{"compound": "trigonal Ba₃MnNb₂O₉ (barium manganese niobate)", "space_group": "P3̄m1, No. 164", "method": "DFT-PBEsol", "computed gap between filled and empty levels [eV]": 0.136}
{"compound": "In8N3As5", "space_group": "Pmm2", "system": "P substituting for As (site 1 of 3), 1 in 10", "method": "r2SCAN+D3(BJ)", "substitution energy [eV]": 0.0}
{"compound": "monoclinic YAgPb₂S₄ (yttrium silver lead sulfide)", "space_group": "P2/m, No. 10", "method": "DFT-HSE06", "computed band gap [eV]": 1.7}
{"compound": "monoclinic ordered Hf₀.₂₅Zr₀.₂₅Ti₀.₅S₂", "space_group": "C2/m, No. 12", "system": "two-dimensional crystal, 2-layer", "method": "rev-vdW-DF2", "ionization potential [eV]": 6.2}
{"compound": "cubic ThRhSb (thorium rhodium antimonide)", "space_group": "F4̄3m, No. 216", "system": "(1 1 0) surface, film thickness 9.4 Å", "method": "DFT-HSE06", "computed band gap [eV]": 0.8}
{"compound": "rhombohedral CaScSe₂ (calcium scandium selenide)", "space_group": "R3̄m, No. 166", "method": "DFT-PBEsol", "volume [Å³/atom]": 22}
{"compound": "rhombohedral La₂ZnVO₆ (lanthanum zinc vanadium oxide)", "space_group": "R3̄, No. 148", "system": "(112̄0) surface, film thickness 11.1 Å", "method": "HSE12", "magnetic moment [μB/atom]": 0.1}
{"compound": "monoclinic Sr₂H₃B₅O₁₁", "space_group": "C2, No. 5", "system": "substitutional fluorine impurity at the oxygen site (site 6 of 6), 1 of 22 replaced", "method": "DFT-r2SCAN", "remark": "doubtful: the cell isn't fully relaxed", "net spin moment of the cell [μB]": 1, "largest spin moment on one atom [μB]": 0.044}
{"compound": "orthorhombic PtOF₂", "space_group": "Pca2₁, No. 29", "system": "two-dimensional crystal, 2-layer", "method": "HSE06+D3", "electron effective mass [m_e]": 1.30}
{"compound": "tetragonal Ga₃B₄P₇", "space_group": "I4̄m2, No. 119", "system": "substitutional aluminum impurity at the boron site (site 1 of 2), with 12.5% aluminum", "method": "DFT-HSE06", "computed widest gap near the Fermi level [eV]": 1.072, "computed gap between filled and empty levels [eV]": 1.072}
{"compound": "Pd2AuIn", "space_group": "P4/mmm", "system": "neutral C interstitial, 32-atom cell", "method": "r2SCAN+SOC", "density of states within about 0.4 eV of the Fermi level [states/eV per atom]": 0.323}
{"compound": "La2YGaN", "space_group": "P4/mmm", "system": "neutral Y vacancy, 30-atom cell", "method": "DFT-PBEsol", "density of states within about 0.4 eV of the Fermi level [states/eV per atom]": 0.578}
{"compound": "tetragonal intermetallic Ca₃LaSn₁₂", "space_group": "P4/mmm, No. 123", "system": "neutral nitrogen interstitial defect, cell size N_atoms = 32", "method": "r2SCAN+rVV10", "density of states within about 0.4 eV of the Fermi level [states/eV per atom]": 0.417}
{"compound": "tetragonal intermetallic ScNiCu", "space_group": "I4mm, No. 107", "method": "DFT-PBEsol", "elastic constant C13 [GPa]": 101.4, "elastic constant C33 [GPa]": 187.9, "elastic constant C44 [GPa]": 52.88, "Poisson's ratio (Hill average)": 0.380}
{"compound": "monoclinic Mg₃Cd₃SSe₅", "space_group": "Cm, No. 8", "system": "substitutional gallium impurity at the cadmium site (site 2 of 3), 1 of 9 replaced", "method": "DFT-HSE06", "computed widest gap near the Fermi level [eV]": 2.237, "computed gap between filled and empty levels [eV]": 0.000}
{"compound": "Al2SiO5", "space_group": "Pnnm", "system": "Cu substituting for Si, 1 in 4", "method": "DFT-r2SCAN", "net spin moment of the cell [μB]": 3, "largest spin moment on one atom [μB]": 1.117}
{"compound": "monoclinic BaAuBiSe₃ (barium gold bismuth selenide)", "space_group": "P2₁/m, No. 11", "method": "DFT-HSE06", "electron effective mass [m_e]": 0.29}
{"compound": "trigonal TiTaC₂ (titanium tantalum carbide)", "space_group": "P3̄m1, No. 164", "system": "(101̄0) surface, film thickness 6.3 Å", "method": "DFT-PBEsol", "work function [eV]": 4.1}
{"compound": "hexagonal PuH₃ (plutonium(III) hydride)", "space_group": "P6₃/mmc, No. 194", "system": "substitutional hafnium impurity at the plutonium site, 1 of 6 replaced", "method": "MACE-MPA-0 (machine-learned potential)", "remark": "not the ground state", "substitution energy [eV]": 0.2}
{"compound": "orthorhombic intermetallic Sr₅Ag₂In", "space_group": "Fmmm, No. 69", "system": "substitutional sodium impurity at the strontium site (9-fold site), 1 of 20 replaced", "method": "r2SCAN+SOC", "remark": "doubtful: it includes the strain energy of another functional's geometry", "substitution energy [eV]": 0.5}
{"compound": "tetragonal intermetallic Zr₂RuPd", "space_group": "P4/mmm, No. 123", "system": "neutral zirconium on the palladium site, 32-atom supercell, referenced to the pure elements", "method": "DFT-HSE06", "remark": "doubtful: it includes the strain energy of another functional's geometry", "formation energy [eV]": 2.4}
{"compound": "trigonal TaTi₂SiC₄", "space_group": "P3m1, No. 156", "system": "(112̄0) surface, film thickness 4.9 Å", "method": "r2SCAN+D3(BJ)", "work function [eV]": 3.9}
{"compound": "rhombohedral intermetallic Ru₅Co₂", "space_group": "R3̄m, No. 166", "system": "(112̄0) surface, film thickness 6.6 Å", "method": "DFT-PBEsol", "density of states within about 0.2 eV of the Fermi level [states/eV per atom]": 1.229, "spin polarisation near the Fermi level [%]": -13.05, "largest spin moment on one atom [μB]": 1.716}
{"compound": "tetragonal intermetallic AgCu₇", "space_group": "I4/mmm, No. 139", "method": "EAM (force field)", "elastic constant C44 [GPa]": 71.64, "Poisson's ratio (Hill average)": 0.353, "longitudinal speed of sound in a polycrystal [km/s]": 4.728, "transverse speed of sound in a polycrystal [km/s]": 2.253, "elastic Debye temperature [K]": 324.7}